Compound; Case; Theory; Remark; Result
OH-terminated amorphous HfO2 (6.7 OH nm⁻²); "reaction HfCl4 → HfCl3* + Cl* at a full inhibitor layer of trimethoxy(propyl)silane (bound by Si(nPr)(OMe)3 + H* → SiC5H13O2* + CH4O; 2.5 per nm²), less one molecule per cell,, 1.19 nm² cell"; HSE06-D3(BJ)//r²SCAN+rVV10; "not checked against measurements; from a constrained structure, not a true saddle; one patch of a glass that a learned potential made"; "ETS − E(separated reactants) -1.11 eV; reaction barrier from the adsorbed state 0.86 eV; shift of the transition-state energy by the inhibitor, inhibited less uninhibited surface, each at its best site 1.26 eV"
pristine Cu(111); "reaction [C5H7O2]* + Hf(NMe2)4 → NMe2* + [C5H7O2]Hf(NMe2)3* (Hf(NMe2)4 = tetrakis(dimethylamido)hafnium) at a full inhibitor layer of acetylacetone (enol) (bound by Hacac → C5H7O2* + ½ H2; 2.7 per nm²), 1.48 nm² cell"; optB88-vdW//r²SCAN+rVV10; "not checked against measurements; an unconfirmed saddle"; ETS − E(separated reactants) -0.79 eV
pristine W(110); "reaction Hf(NMe2)4 → C8H23HfN4* + H* (by C-H scission; Hf(NMe2)4 = tetrakis(dimethylamido)hafnium) at a full inhibitor layer of methanethiol (bound by MeSH → CH3S* + ½ H2; 8.1 per nm²), 1.48 nm² cell"; optB88-vdW//r²SCAN+rVV10; not checked against measurements; "ETS − E(separated reactants) 2.84 eV; reaction barrier from the adsorbed state 3.78 eV; shift of the transition-state energy by the inhibitor, inhibited less uninhibited surface, each at its best site 5.77 eV"
OH-terminated amorphous SiO2 (4.1 OH nm⁻²); "reaction Ru(PhEt)(Et-chd) → Ru(PhEt)* + Et-chd (Ru(PhEt)(Et-chd) = (1-ethyl-1,4-cyclohexadiene)(ethylbenzene)ruthenium) at a full inhibitor layer of butylphosphonic acid (bound by BuPO3H2 + OH* → PC4H10O3* + H2O; 3.4 per nm²), less one molecule per cell,, 1.45 nm² cell"; optB88-vdW//r²SCAN+rVV10; "not checked against measurements; from a constrained structure, not a true saddle; one patch of a glass that a learned potential made; the constraint may raise the top; the slab has a lower form; the true top may be higher"; "ETS − E(separated reactants) 1.81 eV; reaction barrier from the adsorbed state 3.25 eV; shift of the transition-state energy by the inhibitor, inhibited less uninhibited surface, each at its best site 1.83 eV"
pristine Ru(0001); "reaction Ru(tmm)(CO)3 → C7H5O3Ru* + H* (by C-H scission; Ru(tmm)(CO)3 = tricarbonyl(trimethylenemethane)ruthenium) at a full inhibitor layer of acetylacetone (enol) (bound by Hacac → C5H7O2* + ½ H2; 2.5 per nm²), 1.57 nm² cell"; rev-vdW-DF2//r²SCAN+rVV10; not checked against measurements; "ETS − E(separated reactants) 1.42 eV; reaction barrier from the adsorbed state 1.89 eV; shift of the transition-state energy by the inhibitor, inhibited less uninhibited surface, each at its best site 4.45 eV; reaction energy before product desorption, relative to the separated reactants 0.62 eV"
OH-terminated amorphous Al2O3 (7.2 OH nm⁻²); "reaction [C4H12NSi]* + Ru(tmm)(CO)3 → [C4H12NSi]Ru(tmm)(CO)2* + CO (Ru(tmm)(CO)3 = tricarbonyl(trimethylenemethane)ruthenium) at a full inhibitor layer of bis(dimethylamino)dimethylsilane (bound by SiMe2(NMe2)2 + H* → SiC4H12N* + C2H7N; 1.8 per nm²), 1.11 nm² cell"; ωB97M-V//r²SCAN+rVV10; "not checked against measurements; an unconfirmed saddle; one patch of a glass that a learned potential made; the slab has a lower form"; "ETS − E(separated reactants) 1.38 eV; reaction barrier from the adsorbed state 1.98 eV"
a-Si3N4 slab terminated by NH2 (4.3 nm⁻²) and NH (4.3 nm⁻²); "reaction N-H* + Hf(NMe2)4 → N-Hf(NMe2)3* + HNMe2 (Hf(NMe2)4 = tetrakis(dimethylamido)hafnium) at a full inhibitor layer of butanoic acid (bound by nPrCOOH + NH2* → C4H7O2* + NH3; 4.3 per nm²), 1.16 nm² cell"; ωB97M-V//r²SCAN+rVV10; "not checked against measurements; from a constrained structure, not a true saddle; its edge-sharing tetrahedra may be unusually reactive; one patch of a glass that a learned potential made; the slab has a lower form"; "ETS − E(separated reactants) 3.89 eV; reaction barrier from the adsorbed state 4.70 eV; shift of the transition-state energy by the inhibitor, inhibited less uninhibited surface, each at its best site 4.88 eV"
bare TiN(100); "reaction HfCl4 → HfCl3* + Cl* at a full inhibitor layer of trimethoxy(propyl)silane (bound by Si(nPr)(OMe)3 → SiC5H13O2* + CH3O*; 1.7 per nm²), 1.78 nm² cell"; optB88-vdW//r²SCAN+rVV10; "not checked against measurements; from a constrained structure, not a true saddle"; "ETS − E(separated reactants) -1.48 eV; shift of the transition-state energy by the inhibitor, inhibited less uninhibited surface, each at its best site 0.36 eV"
OH-terminated amorphous InGaZnO4 (6.9 OH nm⁻²); reaction O-H* + Hf(NMe2)4 → O-Hf(NMe2)3* + HNMe2 (Hf(NMe2)4 = tetrakis(dimethylamido)hafnium), 1.16 nm² cell; rev-vdW-DF2//r²SCAN+rVV10; "r2SCAN+rVV10 missed its lab check on barriers; a lower path may exist; one patch of a glass that a learned potential made; the slab has a lower form"; ETS − E(separated reactants) -1.63 eV
bare Mo(110); "reaction MoCl5 → MoCl4* + Cl* at a full inhibitor layer of 3-hexyne (bound by hexyne → C6H9* + ½ H2; 3.3 per nm²), less one molecule per cell,, 1.54 nm² cell"; r²SCAN+rVV10; "not checked against measurements; an unconfirmed saddle"; "ETS − E(separated reactants) -4.64 eV; reaction barrier from the adsorbed state 0.43 eV"